Simulation summary

* Ti2GaN (R3m), (11-20) surface, 4.4 Å film: LDA work function 3.74 eV
* LaCrS<sub>3</sub> (Pnma): HISS magnetization M 0.60 Bohr magnetons per atom
* VRh<sub>3</sub> (Pm-3m), Cu substituting for vanadium (Cu<sub>V</sub>), 1 in every 8 substituted: r²SCAN near-Fermi-level density of states (DOS, window half-width ≈ 0.4 eV) 0.772 states/eV per atom
* CdZn2S3 (Imm2), (100) surface, 7.7 Å film: HSE nearest-neighbor distance averaged over all atoms 2.324 Å, film thickness t from the outermost nuclear positions 6.291 Å, shortest nearest-neighbor distance 2.268 Å
* Mg<sub>2</sub>Ga<sub>2</sub>Al<sub>3</sub>(001) surface (C2/m), slab thickness = 13.3 Å: r²SCAN work function 4.21 eV
* TiTaRu6 (P4/mmm): GGA-PBEsol near-Fermi-level density of states (DOS, window half-width ≈ 0.4 eV) 1.144 states/eV per atom
* Mg<sub>2</sub>ZnIn<sub>8</sub> (P4/mmm), neutral antisite Zn on the Mg sublattice (Zn<sub>Mg</sub>), vs. pure elements, 33 atoms/cell: GGA-PBEsol defect formation energy 0.60 eV
* SrCu2As2, (100) film, about 11 Å thick (on the ordered crystal's own axes), with Ni for the outermost Cu: HSE near-Fermi-level density of states (DOS, window half-width ≈ 0.2 eV) 0.367 states/eV per atom
* zinc indium selenide (P-42m): r²SCAN cell length a 5.800 Å, c 5.703 Å
* KTiPSe5 (C2/m), (110) surface, 13.5 Å film: HSE calculated energy band gap 1.83 eV
* Ti4Nb2CN5 (C2/m), (100) surface, 13.6 Å film: PET-OMAD-S (machine-learned potential) γ<sub>surf</sub> 2.60 J m-2
* Ba<sub>3</sub>Au<sub>9</sub>Sn<sub>2</sub> (C2/m): optPBE-vdW near-Fermi-level density of states (DOS, window half-width ≈ 0.4 eV) 0.351 states/eV per atom
* Ti<sub>4</sub>Co<sub>3</sub>(0001) surface (P6<sub>3</sub>/m), slab thickness = 6.3 Å: GGA-PBEsol work function 4.15 eV
* CaY<sub>2</sub>Zn<sub>2</sub>(100) surface (P4/mbm), slab thickness = 12.3 Å: HISS work function 3.50 eV
* CdZn<sub>2</sub>Te<sub>3</sub>(010) surface (Imm2), slab thickness = 19.7 Å: GGA-PBEsol calculated energy band gap 1.27 eV
* Hf<sub>4</sub>FePt (P4/mcc), neutral O interstitial (O<sub>i</sub>), 24-site supercell: r²SCAN near-Fermi-level density of states (DOS, window half-width ≈ 0.4 eV) 0.872 states/eV per atom
* MoReS3Se (P2/m): LDA (remark: doubtful: it includes the strain energy of another functional's geometry) ΔH<sub>f</sub> -0.70 eV atom⁻¹
* FrTlCl<sub>3</sub> (Fm-3m), Ga substituting for Tl (Ga<sub>Tl</sub>) (site 1 of 2), 1 in every 8 substituted: GGA-PBEsol substitution energy E<sub>sub</sub> -1.44 eV
* MgLa2Co2 (Immm), (010) surface, 11.4 Å film: MACE-MPA-0 (machine-learned potential) γ<sub>surf</sub> 0.78 J m-2
* MnFe<sub>2</sub>PdNi<sub>2</sub>, film, in (110) orientation,, slab thickness of about 7 Å, surface indexed in the ordered cell: GGA-PBEsol magnetization M 1.85 Bohr magnetons per atom
* B<sub>3</sub>AlSb<sub>3</sub>As (Pmm2): GGA-PBEsol near-Fermi-level density of states (DOS, window half-width ≈ 0.4 eV) 0.094 states/eV per atom
* TiPd (P21/m), (010) surface, 13.6 Å film: GGA-PBEsol near-Fermi-level density of states (DOS, window half-width ≈ 0.2 eV) 1.302 states/eV per atom
* MgCdZn2O4 (R3m): r²SCAN cell length a 3.291 Å, c 32.94 Å
* V<sub>4</sub>MoSn (Amm2): MACE-MPA-0 (machine-learned potential) isotropic shear modulus μ (Hill approximation) 62.86 GPa, Young's modulus (Voigt–Reuss–Hill average) 167.0 GPa, highest zone-center phonon frequency of the computed cell 280.9 cm-1, alloy formation enthalpy from the Cmmm parent compounds Mo<sub>5</sub>Sn and V<sub>5</sub>Sn -63.57 meV/atom, polycrystalline Poisson's ratio ν (Hill average) 0.329, longitudinal sound speed in the polycrystalline material 5.646 km/s